Calculated properties

In4TeSe2S, nanosheet; hybrid DFT (HSE06); electron affinity χ 4.1 eV
ZrSHCl (R3m), sheet, 1 layer; DFT-PBEsol (remark: doubtful); electron affinity χ 4.6 eV
Th2S2SeH2 (R-3m), nanosheet, 2-layer stack; HSE06+D3(BJ); electron affinity χ 4.2 eV
(110) Fr2KAlCl6 surface (Fm-3m), slab thickness = 11.2 Å; DFT-PBEsol; electron affinity χ 2.3 eV
(100) ordered Mg0.2Cd0.8O surface (I-4), slab thickness = 11.8 Å; mTASK; electron affinity χ 4.4 eV
(100) Zn2Sn2GeO8 surface (C2/m), slab thickness = 10.4 Å; HSE06@PBE; electron affinity χ 5.0 eV
Pb2SnSeTe2 (P3m1), (11-20) surface, 6.7 Å film; DFT (r2SCAN); electron affinity χ 3.9 eV
(100) ordered GaP0.4Sb0.6 surface (Imm2), slab thickness = 4.1 Å; DFT-PBEsol; electron affinity χ 3.8 eV
NaBC (P63/mmc), (11-20) surface, 8.4 Å film; HLE17; electron affinity χ 1.9 eV
(001) La2CrO6 surface (C2/c), slab thickness = 16.0 Å; optB88-vdW; electron affinity χ 3.2 eV
(001) RbMnO4 surface (Pnma), slab thickness = 7.6 Å; r2SCAN+SOC; electron affinity χ 5.2 eV
Na2CdSTe (P3m1), (11-20) surface, 4.6 Å film; DFT (r2SCAN); electron affinity χ 2.2 eV
(110) La2Ni2O5 surface (P42/m), slab thickness = 9.3 Å; HISS+SOC; electron affinity χ 1.6 eV
(010) Bi2InS4I surface (C2/m), slab thickness = 7.9 Å; DFT (LDA); electron affinity χ 4.1 eV
(110) ordered Ge0.25Si0.75 surface (I-42d), H-terminated 15.5 Å slab; hybrid DFT (HSE06); electron affinity χ 3.4 eV
(010) InGaAl2P2Sb2 surface (Cm), slab thickness = 6.2 Å; PBEsol+D3(BJ); electron affinity χ 4.3 eV
(010) Sr2PdO4 surface (Pbam), slab thickness = 9.8 Å; r2SCAN+D3(BJ)-ATM; electron affinity χ 3.0 eV
(110) NaAg2Cl3 surface (I4/mmm), slab thickness = 11.0 Å; r2SCAN-L; electron affinity χ 3.5 eV
(010) Mg2CdSe3 surface (Cc), slab thickness = 6.3 Å; DFT (r2SCAN); electron affinity χ 3.4 eV
(100) TlHBr2 surface (I4/mcm), slab thickness = 3.7 Å; hybrid DFT (HSE06); electron affinity χ 3.0 eV
ordered Hf0.25Zr0.75Se2 (R-3m), nanosheet, 1-layer; rev-vdW-DF2; electron affinity χ 5.3 eV
(0001) Sr4HgPb2 surface (R-3m), slab thickness = 9.2 Å; DFT-PBEsol; electron affinity χ 2.4 eV
(100) AlZrTaO6 surface (P42nm), slab thickness = 7.0 Å; hybrid DFT (HSE06); electron affinity χ 3.9 eV
Y2AsSb (P63/mmc), (11-20) surface, 6.2 Å film; hybrid DFT (HSE06); electron affinity χ 3.7 eV
Cd5S2SeTe2 (Cm), (010) surface, 6.5 Å film; DFT (r2SCAN); electron affinity χ 3.8 eV
YWN3 (Ama2), (010) surface, 7.2 Å film; vdW-DF-C09; electron affinity χ 2.9 eV
(100) inverse perovskite Ba3GeO surface (Pnma), slab thickness = 11.3 Å; DFT (r2SCAN); electron affinity χ 1.6 eV
ordered Hf0.8Zr0.2Se2 (C2/m), nanosheet, 1-layer; HISS; electron affinity χ 4.9 eV
(001) VOF surface (P41212), slab thickness = 4.6 Å; HSE12 (remark: doubtful: this k-mesh is coarse for a metal); electron affinity χ 2.6 eV
YCuMnTe3 (Cmcm), sheet, 1 layer; hybrid DFT (HSE06) (remark: doubtful); electron affinity χ 4.3 eV
(0001) phenacite-type Ge3N4 surface, slab thickness = 7.7 Å; DFT-PBEsol; electron affinity χ 5.1 eV
(110) K2MnHgCl6 surface (P-1), slab thickness = 7.2 Å; hybrid DFT (HSE06) (remark: not the ground state); electron affinity χ 3.3 eV